Crystal & Space group & Case & Method & Mean outward displacement of first-shell atoms from the defect site [angstrom] & Maximum atomic displacement in the host lattice [angstrom] \\
\hline
Ba2Sr2Cu & P4/mmm, #123 & neutral vacancy on the Cu sublattice, 30 atoms/cell & r2SCAN meta-GGA & 0.052 & 0.092 \\
Zr3PtNi2Zn3 & P31m & neutral Zn-on-Ni antisite, 27-atom cell & r2SCAN meta-GGA & 0.063 & 0.104 \\